Simulation summary

Formula & Symmetry & Method & Mean atoms-in-molecules (AIM) charge on K [e] & Mean atoms-in-molecules (AIM) charge on Ba [e] & Mean atoms-in-molecules (AIM) charge on Sc [e] & Mean atoms-in-molecules (AIM) charge on F [e] \\
\hline
trigonal KBaScF$_{6}$ & P$\bar{3}$1c, trigonal & DFT-r2SCAN & 0.89 & 1.76 & 2.24 & -0.82 \\